DFT results

| Compound | Functional | Shortest bond from adsorbate Ru to surface Ru [Å] | Shortest bond from adsorbate Ru to surface Al [Å] | Shortest bond from adsorbate O to surface Al [Å] | Shortest bond from adsorbate O to surface Ru [Å] | Longest Ru-O bond length within the adsorbate [Å] | O-H bond length within the adsorbate [Å] |
|---|---|---|---|---|---|---|---|
| RuO3(OH) adsorbed on Al/Ru-terminated RuAl(110) | rev-vdW-DF2 | 2.46 | 2.91 | 1.88 | 2.19 | 2.30 | 0.98 |